Calculated properties

Calculations on the point defect Ba$_{\mathrm{Ga}}$ in luzonite-type AlGa$_{3}$As$_{4}$ (an ordered alloy) with r²SCAN yield a minimum Ba–As interatomic distance in charge state +1 of 2.88 angstrom, an off-center displacement of Ba (charge state +1) of 1.03 angstrom, a minimum Ba–As interatomic distance in charge state 0 of 2.95 angstrom, an off-center displacement of Ba (charge state 0) of 0.94 angstrom, a minimum Ba–As interatomic distance in charge state -1 of 2.99 angstrom and an off-center displacement of Ba (charge state -1) of 0.72 angstrom.